{"formula": "Ga5AlAs6", "sg": "P31m", "case": "neutral V_As (site 1 of 3), 36-atom cell, from the pure elements", "xc": "HSE06", "remark": "doubtful: it includes the strain energy of another functional's geometry", "formation energy [eV]": 3.91}